{"compound": "monoclinic TiSi2", "space_group": "C2/c, no. 15", "system": "point defect Al(Si) (12-fold site), 1 of 20 replaced", "method": "GGA-PBEsol", "density of states within about 0.4 eV of the Fermi level [states/eV per atom]": 0.272}
{"compound": "trigonal WMoN2", "space_group": "P3m1, no. 156", "system": "point defect Hf(W) (site 2 of 2), 1 of 8 replaced", "method": "AM05", "density of states within about 0.4 eV of the Fermi level [states/eV per atom]": 0.434}
{"compound": "monoclinic HfZrN2", "space_group": "Pm, no. 6", "system": "point defect C(N) (site 2 of 6), doped with 16.7% carbon", "method": "GGA-PBEsol", "density of states within about 0.4 eV of the Fermi level [states/eV per atom]": 0.287}
{"compound": "monoclinic In6Al", "space_group": "C2/m, no. 12", "system": "point defect V(Al)⁰, 35-site supercell", "method": "DFT-LDA", "density of states within about 0.4 eV of the Fermi level [states/eV per atom]": 0.466}